Computed values

| Crystal | Space group | System | Theory | Ionization potential [eV] |
|---|---|---|---|---|
| Sr4CaS5 | I4/mmm | (100) surface, 4.2 Å film | optB88-vdW | 4.90 |